Computed values

At the rev-vdW-DF2 level, an adlayer of atomic F on Al-terminated Ni2Al3(10-11) (1.21 nm² cell) (remark: not checked against measurements) shows a mean reaction energy per adsorbate for forming the adlayer from F2(g), at 0.8 nm⁻² of -4.81 eV and a mean reaction energy per adsorbate for forming the adlayer from F2(g), at 4.1 nm⁻² of -4.71 eV.

At the r2SCAN+rVV10//rev-vdW-DF2 level, F atoms adsorbed on the η2-phase CuAl (001) surface, Al/Cu-terminated, in the b < c < a cell setting (1.23 nm² cell) (remark: not checked against measurements) shows a mean reaction energy per adsorbate for forming the adlayer from F2(g), at 0.8 nm⁻² of -4.80 eV, a mean reaction energy per adsorbate for forming the adlayer from F2(g), at 2.4 nm⁻² of -4.72 eV and a mean reaction energy per adsorbate for forming the adlayer from F2(g), at 4.1 nm⁻² of -4.63 eV.